Calculated properties

## rhombohedral ZnK4P2 in R-3m
Boltzmann equation in r2SCAN+rVV10 results
r²SCAN+rVV10 κl,avg at T = 300 K: 1.60 W/(m·K)